Within PET-OMat-S (machine-learned potential), Sn2CdHgS4 (P2/m) (remark: doubtful: the cell and its end members may not have kept one structure) is found to have an energy of mixing from SnHgS2 and SnCdS2 in the P-3m1 structure of 108.0 meV/atom.